Simulation summary

*CH2CCHC + *O → *CHCCHC + *OH on Ru(0001)
functional: RPBE//rev-vdW-DF2
Ea relative to separately adsorbed reactants: 1.60 eV

wurtzite Al0.67Sc0.33N(0001) film sandwiched between two Al(111) electrodes under short-circuit boundary conditions, 8 cation planes thick, ordered alloy with zigzag chains of the rarer cation, fcc Al strained to fit the film, abrupt single-domain model, with 2/3 N added for each outermost cation at its top interface
functional: r2SCAN+rVV10
remark: not checked against measurements; an electrode reconstructed; such voltages were far off in lab checks, mostly with the wrong sign
V_built-in (top-electrode minus bottom-electrode electron barrier, zero electric displacement): -0.02 V

Ru2Al3 in I4/mmm, F interstitial defect, ground-state configuration, F adjacent to 3 Al and 1 Ru
functional: DFT (r2SCAN)
nearest F–Al separation: 1.72 angstrom
nearest F–Ru separation: 2.22 angstrom
distance between the F atom and the closest Al site of the perfect lattice: 1.28 angstrom

(101)-oriented α-cristobalite SiO2 with a single-silanol surface concentration of 4.9 × 10¹⁴ cm⁻², O atom (in ClMoO2; bonded to Mo; accepting an H bond from O; one of 2 alike) of the adsorbed product of the step O-SiMe3* + MoO2Cl2 → O-MoO2Cl* + SiMe3Cl (earlier: SiMe3(NMe2) binds at O-H and loses NMe2 as HNMe2), surface concentration Γ = 0.61 nm⁻²
functional: r2SCAN ΔSCF on r2SCAN+rVV10 geometries
remark: its lab check passed, but had no case like this; the product may have lower forms
oxygen 1s ionisation energy referred to the adsorbate-free surface's vacuum level after calibration against a single measured line: 537.22 eV
binding energy offset of the oxygen 1s photoemission peak from the substrate's own peak: -0.75 eV
initial-state component of the O 1s binding energy shift with respect to the substrate line: 0.60 eV
final-state contribution to the O 1s core-level shift relative to the substrate peak: -1.35 eV

wurtzite-structure ZnO with 16.7% of its cation sites occupied by Mg, biaxially strained (+1%) (0001) film, single Zn40Mg8O48 SQS, coherent polarization reversal through the layered hexagonal phase
functional: HSE06 on r2SCAN+rVV10 geometries
remark: not checked against measurements
polarisation switching barrier: 210.1 meV per formula unit

amorphous TiO2 with 4.1 OH per 100 Å² of surface, reaction O-H* + butanal → O-(butanal·H)*, A = 1.46 nm², P = 10 Pa
functional: transition-state theory on rev-vdW-DF2//r2SCAN+rVV10
remark: this method missed its lab check on sticking probabilities; one patch of a glass that a learned potential made
Arrhenius activation energy of the reaction from the adsorbed state at 250 °C: 0.50 eV
log10 of the forward rate constant from the adsorbed state (s⁻¹) at 250 °C: 7.1
log10 of the rate constant of the reverse reaction in s⁻¹ at 250 °C: 10.6
log10(forward TOF / s⁻¹) at 250 °C, without the back reaction: 2.6

reaction Ge(SiH3)F2-H + F⁻ (Ge-H cleavage, aqueous, SiGe cluster model), 3 extra explicit H2O, [etchant] = 1 M, associative pathway
functional: r2SCAN-D4/SMD//B3LYP-D4
remark: this method missed its lab check; the change with temperature is unreliable; ωB97M-V's barriers for Ge and SiGe are far above those from measured etch rates
log10 k (Eyring, per bond, k in s⁻¹, 80 °C, 1 M etchant): -4.5

MoF6 on β-Si3N4(0001) with surface coverages of 6.0 NH2/nm² and 6.0 NH/nm², undissociated, 0.67 molecules/nm²
functional: RPBE-D3//r2SCAN+rVV10
remark: not checked against measurements; the gap nearly closes, so it's sensitive to the cell and method; at best metastable, as a reacted form is lower in r2SCAN+rVV10
energy of adsorption, negative when adsorption is favorable: -0.72 eV

Al(CH3)F2 on the Al-terminated (100) surface of RuAl
functional: optB88-vdW//rev-vdW-DF2
remark: the same calculation in rev-vdW-DF2 missed its lab check
Ead (negative = bound): -2.49 eV
formation energy (reference phases: Al(s), CH4(g), HF(g), H2(g)): -4.83 eV

gas-phase reaction e + SOF4 → SOF3 + F⁺ + 2e
functional: ωB97M-V//ωB97X-D3(BJ)
remark: not checked against measurements
thermodynamic threshold energy at 0 K: 21.11 eV

PtSe2 on SnS2 (antiparallel heterobilayer, AbC AcB stacking), stacking written from the bottom layer up, anion sites capitalized, lattice mismatch fully accommodated by strain
functional: r2SCAN+rVV10
remark: not checked against measurements
top of the valence band at 0.16 of the distance from Γ to M referred to the vacuum level above: -5.927 eV
fraction of the VBM state localized on layer 1 from the bottom: 0.00 %
fraction of the VBM state localized on layer 2 from the bottom: 100 %
E_CBM at M w.r.t. the vacuum above the top surface: -5.149 eV
share of the CBM partial charge density in layer 1 from the bottom: 95 %
share of the CBM partial charge density in layer 2 from the bottom: 5 %

Si(111), with one Cl on each top Si atom, band of the Si-Cl stretch of Cl bonded to Si (mixed with the motion of the slab's own bonds; one mode per cell), 1.2 nm² cell
functional: rev-vdW-DF2
average bond length for the stretching mode: 2.077 angstrom

gas-phase reaction CH3CH(CH3)OH → CH3CHOH + CH3
functional: a collision-limit estimate on CCSD(T)//PBE0-D3(BJ) with Lindemann falloff
remark: not checked against measurements
common logarithm of an upper bound to k in s⁻¹ at 300 °C, N2 bath gas at 100 Pa: -13.7

CH2CH adsorbed on Ir(111)
functional: r2SCAN+rVV10//rev-vdW-DF2
remark: the same calculation in rev-vdW-DF2 missed its lab check; some starts fell apart, so it may be short-lived
energy of formation from CH4(g) and H2(g): 1.39 eV

fifth transition state in the aqueous cleavage of the Si-Sn bond of Si(OH)3-SnH3 (a cluster model of SiGeSn) by water, 3 further explicit waters, in pure water, associative path; at this point: H transfer
functional: B3LYP-D4/C-PCM
Si-Sn bond distance (bond to the leaving group): 4.587 angstrom
magnitude of the unstable-mode frequency: 1303 cm⁻¹

amorphous Ga2O3, O atom (of a hydroxyl; neighbours Ga at 1.85 Å (which has 4 O), Ga at 2.10 Å (5 O); H at 0.978 Å; 0.98 Å from the defect) at interstitial H (charge -1; as a hydroxyl; nearest metals Ga at 2.4 Å, Ga at 2.6 Å, Ga at 2.7 Å, Ga at 2.8 Å and Ga at 2.9 Å)
functional: DFT (r2SCAN)
remark: such values missed their lab check; a learned potential made the glass; metals trap two of the electrons, and in HSE06 such forms are almost never as stable as charge +1; includes a lasting rearrangement of the glass; the sign means little, as η is near 1
C_Q(¹⁷O): -5.45 MHz
asymmetry parameter of the nuclear quadrupole interaction: 0.92

cubic indium monophosphide in F-43m, Ta at the In position, 1E20 defects/cc, defect charge +2, free-carrier scattering off
functional: PBEsol (partly with r2SCAN force constants) + T-matrix and Boltzmann transport
remark: the same calculation in r2SCAN missed its lab check on dopants that give free carriers; the defect's scattering is probably a little low; from a small supercell, whose images affect the defect strongly
phonon thermal conductivity degradation (T = 300 K): 62 %
defect contribution to the thermal resistivity at 300 K: 31 m K/kW

P on Si's site with added H near the interface of HfO2/SiO2 on Si0.75Ge0.25(001) strained to Si, 3.1 Å into the Si0.75Ge0.25 from interface 1, the upper (001) face of Si0.75Ge0.25 against SiO2
functional: hybrid DFT (HSE06)
remark: one site in one model; its depth differs with its charge
total spin magnetization in charge state +1: 1 Bohr magnetons
maximum on-site spin moment from Hirshfeld partitioning, on P, charge state +1: 0.31 Bohr magnetons

wurtzite gallium mononitride, Ir interstitial defect, most stable configuration of each charge state
functional: hybrid DFT (HSE06)
remark: not checked against measurements
algebraically smallest eigenvalue of Pij, the elastic dipole tensor, in the 0 charge state (positive if the crystal expands): 24.0 eV
median of the three elastic dipole tensor eigenvalues for the defect with charge 0 (positive when the crystal tends to expand): 27.8 eV
largest principal value of the elastic dipole tensor in charge state 0 (positive for lattice expansion): 33.7 eV

polar orthorhombic (Pca21) HfO2 with Be on 3.12% of the cation sites and compensating vacancies on 1.56% of the O sites, (111) film at 0% biaxial strain, one quasi-random Hf31BeO63 cell, single domain, axis 1 the long one and 3 along the polarization as counted from fluorite
functional: DFT (LDA)
remark: not checked against measurements
d33,f along the film normal: -1.28 pm/V

monoclinic zirconium(IV) oxide in P21/c, W interstitial defect
functional: DD-RSH-CAM
remark: a lower state may be missing; spin-orbit coupling matters here, and is left out; less sure for a partly filled d or f shell; an unsure finite-size correction; this method missed its lab check
transition level ε(+6/+5) measured from the VBM: 1.78 eV
transition level ε(+6/+5) measured down from the CBM: 4.51 eV

isolated Sn atom on substrate-free 1H-MoSe2 single layer with a through-thickness Se divacancy, one Se atom missing from each face at the same lateral site
functional: HSE06+rVV10 on r2SCAN+rVV10 geometries
remark: the same calculation in r2SCAN+rVV10 missed its lab check
binding energy at the global-minimum site with respect to the free atom, positive if bound: 3.46 eV
saddle-point energy for permeation relative to the free atom: -1.35 eV
ΔE at the most stable site, relative to an adatom on the defect-free sheet: -2.35 eV
energy at the through-sheet saddle point with respect to an adatom on the defect-free sheet: -0.24 eV

organosilica glass (SiCOH) with Si:CH3 = 3:1 (model composition Si30C10O55H30), one NH3 molecule, most favorable site in one cell, center to nearest glass atom 2.63 Å before insertion, shortest contact after insertion 2.51 Å for H–O, no thermal motion
functional: r2SCAN+rVV10
remark: the glass is a bond-switching model
sum of the net Bader charges of the molecule's atoms: 0.01 e
internuclear distance of the longest bond in the molecule: 1.021 angstrom
largest shift in position of a host atom: 0.24 angstrom
glass strain energy: 0.02 eV

amorphous In2O3, O atom (bonded to 4 In; 3.62 Å from the defect) at interstitial H (charge +1; as a hydroxyl; nearest metals In at 2.7 Å, In at 2.7 Å, In at 2.8 Å, In at 3.1 Å and In at 3.3 Å)
functional: DFT (r2SCAN)
remark: such values missed their lab check; a learned potential made the glass; includes a lasting rearrangement of the glass
C_Q(¹⁷O): -2.23 MHz
asymmetry parameter of the nuclear quadrupole interaction: 0.03

splitting of SiFCH3* into co-products CH3* and SiF* on the (110) face of tungsten
functional: harmonic transition-state theory on optB88-vdW//rev-vdW-DF2
remark: the same calculation in rev-vdW-DF2 missed its lab check on barriers
log10 kf(200 °C) in s⁻¹: 8.7
log10 kf(300 °C) in s⁻¹: 9.4
log10 kf(400 °C) in s⁻¹: 9.8
log10 of the reverse rate constant in s⁻¹ at 300 °C, per site at unit coverages: 3.7

pristine α-Al2O3(0001), band of the antisymmetric N-C stretch of CH3 bonded to N (mixed with the skeletal bend at Al bonded to N and three O; one mode per cell) at the reacting site after the step SiMe3(NMe2) → SiMe3* + NMe2*, computational cell 1.4 nm² in area
functional: DFT (PBEsol)
remark: such values missed their lab check in r2SCAN+rVV10; the product may have lower forms
band position (harmonic approximation): 1185 cm⁻¹

LaSi2 in I41/amd, La vacancy
functional: DFT (r2SCAN)
remark: this method missed its lab check on diffusion in compounds; a lower path may exist
activation energy for migration within the ab plane: 3.33 eV
Ea for diffusion in the a–b plane, formation energy included, stoichiometric material at 300 °C: 4.08 eV
migration barrier along c: 3.33 eV
activation energy for diffusion along c (formation + migration), stoichiometric crystal at 300 °C: 4.08 eV

Sc (scandium) in P63/mmc, I1 stacking fault on (0001)
functional: DFT (r2SCAN)
remark: not checked against measurements
fault energy per unit area: 90.8 mJ/m²
unrelaxed fault energy: 94.7 mJ/m²

Rh(Sn) Σ11 (113)/[1-10] symmetric tilt grain boundary, fcc Rh host with Sn at the boundary, area per solute atom of 0.84 nm²
functional: DFT (PBEsol)
remark: only its sign in r2SCAN was checked against measurements
solute-induced change in the work of separation per solute atom in the Rice-Wang model, solute staying where cleavage leaves it (negative = embrittling): -1.45 eV

hydroxylated (-111) face of monoclinic-phase HfO2 bearing 2.3 terminal and 2.3 bridging OH groups per square nanometer, surface Hf atom (bonded to 6 O, and to Cl of the adsorbate; 1.7 Å below the adsorbate-free surface's top heavy atom) beside reacted SiH3Cl (split into SiH3 (on Hf and O) and Cl (on Hf)), surface concentration Γ = 0.76 nm⁻²
functional: HSE06 ΔSCF on r2SCAN+rVV10 geometries
remark: its lab check passed, but had no case like this; its calibration, in a metal, may not carry over; other products may be lower; less sure for a transition metal in a compound
hafnium 4f7/2 ionisation energy referred to the adsorbate-free surface's vacuum level after calibration against a single measured line: 21.41 eV

the reaction cyclo[CCCHCHCH]* → CCHCHCHC* on Al/Ni-terminated NiAl(110)
functional: rev-vdW-DF2
remark: this method missed its lab check
activation barrier relative to the adsorbed reactant: 0.70 eV

a-InGaZnO (In:Ga:Zn = 3:1:1), O atom (bonded to 2 In and 1 Ga; 3.37 Å from the defect) at an O vacancy (charge +2; the missing O was bonded to 4 In; nearest metals In at 2.4 Å, Ga at 2.4 Å, In at 2.6 Å, In at 2.7 Å and In at 2.7 Å)
functional: DFT (r2SCAN)
remark: not checked against measurements; a learned potential made the glass; the structure isn't a minimum in HSE06; without the cell's charged background, about 0.2 eV higher per unit of positive charge; with the core hole its sign may differ
ΔEB(O 1s, initial state) with respect to the pristine-film O average: 0.17 eV
initial-state O 1s core-level shift (CLS) from the same atom's binding energy in the pristine structure: 0.04 eV